Computed values

PBEsol run on Zr₂N₂O (I4/mmm, #139), +3% (100) biaxial strain (remark: doubtful) finished: hole mass (harmonic mean over directions) = 0.802 m_e
r²SCAN+D3(BJ) run on C3H9ClSi (P21/m), +2% biaxial strain in the (100) plane (remark: doubtful) finished: hole mass (harmonic mean over directions) = 2.227 m_e
r²SCAN+D3(BJ) run on F (C2/m, #12) (remark: doubtful) finished: hole mass (harmonic mean over directions) = 3.904 m_e
PBEsol run on Rb₂SiAsP (Ima2, #46) finished: hole mass (harmonic mean over directions) = 0.760 m_e
r²SCAN+D4 run on C₂HgN₂Se₂ (C2/m, #12), in the C₂HgN₂S₂ lattice finished: hole mass (harmonic mean over directions) = 0.819 m_e
PBEsol run on orthorhombic ZnSiN₂, [001], [100] shear strain component = +1.5% finished: hole mass (harmonic mean over directions) = 1.186 m_e, energy relative to the unstrained cell = 0.685 meV/atom, shear stress = 1.423 GPa
LDA run on Cu₃NbSe₄ (I4̄2m, #121) (remark: doubtful: the gap is so narrow that the bands may be inverted) finished: hole mass (harmonic mean over directions) = 0.546 m_e
PBEsol run on Na₂NbVS₄ (P6̄m2, #187) finished: hole mass (harmonic mean over directions) = 0.874 m_e, shear modulus (Hill average) = 53.41 GPa, Young's modulus (Hill average) = 131.8 GPa, elastic constant C11 = 170.3 GPa, elastic constant C12 = 50.34 GPa
r2SCAN run on Au₂CdGeS₄ (Pmn2₁, #31), +1.6% (100) biaxial strain (remark: doubtful) finished: hole mass (harmonic mean over directions) = 0.757 m_e
HLE17 run on GdAgOSe (P4/nmm) finished: hole mass (harmonic mean over directions) = 0.551 m_e, largest spin moment on one atom = 6.614 μB
r²SCAN+D3(BJ) run on PF₃ (Ama2, #40), (100)-plane biaxial strain: +1.5%, cell clamped out of plane (remark: doubtful) finished: hole mass (harmonic mean over directions) = 5.745 m_e
HLE16 run on Cs₃Tl₂GaO₆ (C2/m, #12) (remark: doubtful) finished: hole mass (harmonic mean over directions) = 2.289 m_e
PBEsol+D3(BJ) run on LuInOSe₂ (P4/nmm, #129) (remark: doubtful) finished: hole mass (harmonic mean over directions) = 0.857 m_e
r2SCAN run on Sn2SeTe, sheet, -1% biaxial strain in its plane finished: hole mass (harmonic mean over directions) = 0.186 m_e, energy relative to the unstrained cell = 1.580 meV/atom, mean in-plane stress, positive in tension = -0.494 N/m
PBEsol run on CaMnF₆ (P312, #149) (remark: doubtful) finished: hole mass (harmonic mean over directions) = 5.625 m_e
TASK run on AlSiO₃ (P3̄1m, #162) finished: hole mass (harmonic mean over directions) = 0.886 m_e
rVV10 run on C₁₈H₈S₄ (P2₁/c, #14) finished: hole mass (harmonic mean over directions) = 1.316 m_e
WC run on CaGe₂S₃ (I4/mmm, #139), in the CaSn₂S₃ lattice finished: hole mass (harmonic mean over directions) = 0.202 m_e
HSE12s+SOC run on CH₄N₂Te (P2₁2₁2, #18) (remark: doubtful) finished: hole mass (harmonic mean over directions) = 0.910 m_e
TASK run on C6H3Cl3 (C2/c) finished: hole mass (harmonic mean over directions) = 2.474 m_e
rev-vdW-DF2 run on YSeCl (Pmmn, #59), in the YSCl lattice (remark: doubtful) finished: hole mass (harmonic mean over directions) = 0.610 m_e
rev-vdW-DF2 run on Ga₂Te₂S₃ (C2/m, #12) finished: hole mass (harmonic mean over directions) = 0.203 m_e
rev-vdW-DF2 run on LaYAl2O6 (Imm2), at 12 GPa (remark: doubtful) finished: hole mass (harmonic mean over directions) = 1.028 m_e
rVV10 run on C₄H₁₀Se (P1, #1) finished: hole mass (harmonic mean over directions) = 4.833 m_e